orthorhombic ordered MgS0.25Se0.5Te0.25 (space group C222), under uniaxial strain of -0.8% in the [001] direction by r²SCAN => harmonic mean of the directional hole effective masses 1.288 m₀, E_strain 0.149 meV per atom, uniaxial tensile stress (negative in compression) -0.210 GPa
orthorhombic ordered Cs0.5Na2.5As (space group Immm) by MACE-MPA-0 (machine-learned potential) => bulk modulus B 16 GPa
IrIn6O12 (space group R-3) by LDA => computed E_gap 0.00 eV
rhombohedral ZnAs2Te (space group R3m), +0.5% (0001) biaxial strain by r2SCAN+D4 => harmonic mean of the directional hole effective masses 0.270 m₀, E_strain 0.405 meV per atom, ⟨σ_∥⟩ (tension positive) 0.564 GPa
monoclinic Y3Mg4Al2 (space group C2/m), lattice parameters set to Y3In4Al2 values by PBEsol => density of electronic states g(E) within roughly 0.2 eV on either side of the Fermi level 0.733 states/eV per atom
triclinic CuNiCl3I (space group P1) by r²SCAN (remark: not the ground state; doubtful: it includes the strain energy of another functional's geometry) => formation enthalpy -0.62 eV atom⁻¹
orthorhombic Ga5N2P2As (space group Imm2), under uniaxial strain of -2% in the [010] direction by r²SCAN => electron effective mass 0.11 m₀
GaS (space group P63/mmc), started as wurtzite by PET-OMat-S (machine-learned potential) => atomic volume 22.2 Å³/atom
ZnSb2O6 (space group C2/m) by PBEsol => formation enthalpy -1.35 eV atom⁻¹
hexagonal Ca2In (space group P-62m), lattice parameters set to Sr2In values by r2SCAN+SOC => density of electronic states g(E) within roughly 0.2 eV on either side of the Fermi level 0.660 states/eV per atom
tetragonal Sc3HfZn4 (space group P4/mmm) by BLYP => density of electronic states g(E) within roughly 0.2 eV on either side of the Fermi level 0.994 states/eV per atom
hexagonal LuHI2 (space group P6_3/mmc), under uniaxial strain of -0.8% in the [11-20] direction by rev-vdW-DF2 => atomic volume 25.1 Å³/atom
rhombohedral RbNdS2 (space group R-3m), sheared by +4.5% between the [0001] and [11-20] axes by PBEsol => shearing stress 1.080 GPa
orthorhombic SnPtSe4 (space group Imma) by LDA+SOC => computed lowest direct bandgap 0.352 eV
brownmillerite Sr2In2O5 (space group Ima2) by PBE0 => computed E_gap 3.01 eV
orthorhombic Pd7AgCuSn3 (space group Imm2) by r²SCAN => formation enthalpy -0.38 eV atom⁻¹
rhombohedral Al6MoO12 (space group R-3) by r²SCAN => C33 365.4 GPa, C44 151.6 GPa, isotropic Poisson ratio (VRH) 0.280, longitudinal sound velocity v_l (polycrystalline) 9.619 km/s, transverse wave speed c_T in a polycrystalline solid 5.315 km/s, θ_D from the mean sound velocity 846.9 K
tetragonal ScAu6Bi (space group P4/mmm) by LDA (remark: doubtful: it includes the strain energy of another functional's geometry) => formation enthalpy -0.25 eV atom⁻¹
hexagonal YGaCO (space group P6_3mc) by PBEsol => electron effective mass 0.62 m₀
GaBN2 (space group Aem2) by r2SCAN+rVV10 => atomic volume 10.6 Å³/atom
tetragonal IrCuZnGa (space group I-4m2), (001) in-plane biaxial strain of +2.4%, no out-of-plane cell relaxation by TASK => density of electronic states g(E) within roughly 0.2 eV on either side of the Fermi level 0.305 states/eV per atom, Fermi velocity averaged over the Fermi surface 7.785 10⁵ m/s
tetragonal Y2Pt4ZnGa3 (space group P-4m2) by r²SCAN => atomic volume 18.2 Å³/atom
monoclinic C6H11I3N2O (space group P2_1/c) by SOGGA => relative permittivity ε_r (electronic contribution, averaged over directions) 3.760, orientationally averaged refractive index in the long-wavelength limit 1.939
hexagonal CsPdBr3 (space group P6_3/mmc) by r²SCAN => atomic volume 30.9 Å³/atom
tetragonal MoCo2Ti (space group I4/mmm), at 5 gigapascals by r²SCAN => atomic volume 12.4 Å³/atom
Y4As3 (space group R-3m), at 4 GPa by MS-PBEl => computed E_gap 0.00 eV
rhombohedral In2Ga3N4Sb (space group R3m) by PET-OMat-S (machine-learned potential) => formation enthalpy -0.03 eV atom⁻¹
Ru11Si5 (space group Pm-3m), on the lattice of Fe11Si5 by r²SCAN => bulk modulus B 678 GPa
rhombohedral RbYbSe2 (space group R-3m), +0.5% (0001) biaxial strain by HSE06 (remark: doubtful: two programs disagree under PBEsol; 4f levels left out) => computed E_gap 2.89 eV
BeSn2ZnTe4 (space group C2/m), -3% biaxial strain in the (001) plane, other dimensions held by r²SCAN => density of electronic states g(E) within roughly 0.2 eV on either side of the Fermi level 0.266 states/eV per atom
MoNi5Al4 (space group P4/mmm), +1.5% biaxial strain in the (001) plane by r²SCAN => density of electronic states g(E) within roughly 0.2 eV on either side of the Fermi level 0.623 states/eV per atom, E_strain 2.627 meV per atom, ⟨σ_∥⟩ (tension positive) 2.589 GPa
Al2Ga2Sb3As (space group P3m1) by r²SCAN => formation enthalpy -0.29 eV atom⁻¹